Computed values

- conversion of adsorbed AlH(CH₃)₂Cl and adsorbed NiCl into adsorbed Al(CH₃)₂Cl and adsorbed NiHCl on Al-terminated Ni₂Al₃(10-11): optB88-vdW//rev-vdW-DF2 (remark: the same calculation in rev-vdW-DF2 missed its lab check; no saddle was found on the path) energy of the proposed path's top above the separately adsorbed reactants 0.37 eV
- reaction TaH3Cp2* + H* → TaH2Cp2* + H2* on N-terminated ε-TaN(10-11): optB88-vdW//rev-vdW-DF2 (remark: the same calculation in rev-vdW-DF2 missed its lab check; an adsorbate's ring lies on the surface, and has nearly left its metal; the barrier may be far too high, as the path may not begin at the reactant's lowest pose; no saddle, and the path may rise further; a reactant or product has no intact minimum) energy of the proposed path's top above the separately adsorbed reactants 2.87 eV